Simulation summary

Cr₆AlSiC₄ in P6̄m2 | GGA-PBEsol | crystal density 5.803 g/cm^3 | average nearest-neighbor distance 2.059 Å | lattice parameter along the a axis 2.851 Å | c-axis length 16.87 Å | Cr-site bond distance averaged over the first neighbor shell 1.983 Å